DFT results

| Formula | Symmetry | Case | Theory | Remark | Result | measured |
|---|---|---|---|---|---|---|
| BAlP2 | P-4m2 | shear strain of +4.5% between the [110] and [001] directions | PET-OMat-S (machine-learned potential) | - | E(ε) − E(0) 8.992 meV/atom; σ_shear 3.955 GPa | - |
| CoSe | P6_3/mmc | - | DFT-r2SCAN | - | DOS within ~0.2 eV of EF 0.806 states/eV per atom | - |
| HfSi2O6 | C222 | shear strain of +3.6% between the [100] and [010] directions | DFT-PBE | doubtful | hole eff. mass (directional harmonic avg.) 2.024 m₀ | - |
| SnSi4 | R-3m | on the lattice of GeSi4 | DFT (LDA) | - | calculated VBM–CBM gap 0.00 eV | - |
| CoFe4 | R-3m | - | DFT-PBE | - | atomic volume 11.6 Å^3/atom | - |
| Li6CSe | P-6m2 | external pressure of 3 GPa | DFT-r2SCAN | - | atomic volume 12.5 Å^3/atom | - |
| Co2AgPd | P2/m | - | EAM (force field) | - | atomic volume 13.7 Å^3/atom | - |
| MoW3S3Se5 | P3m1 | - | PBE+D3(BJ) | - | atomic volume 18.9 Å^3/atom | - |
| WMoS4 | P-6m2 | +2% uniaxial strain along [11-20] | rev-vdW-DF2 | - | lattice parameter a 3.173 Å; cell parameter along the c axis 12.32 Å; crystal density 6.230 g/cc; mean NN distance 2.407 Å; shortest S–X distance (X in the first shell) 2.404 Å; largest S–ligand distance in the first coordination shell 2.427 Å | - |
| 4H-ZnS | P63mc | -0.8% biaxial strain in the (0001) plane | WC | - | calculated VBM–CBM gap 1.87 eV | unstrained ZnS (4H, P63mc): band gap = 3.85 eV |
| MoSeTe | - | sheet, +1.2% biaxial strain in its plane | DFT-PBE | doubtful | VBM depth below vacuum 5.55 eV | - |
| Si2CGe | I-42d | +1.5% biaxial strain in (100), no Poisson relaxation | DFT-PBEsol | without LO-TO splitting | top zone-centre optical mode 674 1/cm | - |